Computed values

Q: What does PBEsol give for Sc2Ti2O7 (C2/m, #12)?
A: The average nearest-neighbor distance around Ti (CN = 4) is 1.837 angstrom.